Calculated properties

GaAl2As2Sb (Imm2), (010) surface, 18.5 Å film
functional: HSE12s
calculated direct band gap: 1.754 eV